Within hybrid DFT (HSE06), Si hopping at the (110) Si/SiO2 boundary (model G, strain ε = -3.0%, path Si¹⁺→O→Si³⁺, across 28: θ(Si-O-Si) = 150°) is found to have a formation energy referenced to the atom in crystalline Si of 4.49 eV, a reaction energy ΔE for the diffusion step of 0.380 eV and a migration barrier of 1.57 eV.